We ran G0W0@HSE06 on K2PdC2 (potassium palladium carbide) (P-3m1) (start: HSE06) and found that its Eg^dir − Eg (HSE06+G0W0) is 0.03 eV.